Simulation summary

1. monoclinic HfO<sub>2</sub>, lanthanum–vacancy defect pair (LaHf–VO), charge 0, spin 1/2, on the O site with 3 Hf at a mean 2.08 Å, about C1 symmetry, nucleus: Hf with 7 O at 2.03 to 2.26 Å, 3.52 Å from the atom with the most spin: hybrid DFT (HSE06) (remark: hardly checked against measurements for such a metal; the orbital term is left out, and may be large; the isotropic part lacks core polarization) smallest-magnitude principal value of the ¹⁷⁷Hf hyperfine tensor 13.0 MHz, principal component of A(¹⁷⁷Hf) with the second-largest magnitude 13.5 MHz, largest-magnitude principal value of the ¹⁷⁷Hf hyperfine tensor 15.2 MHz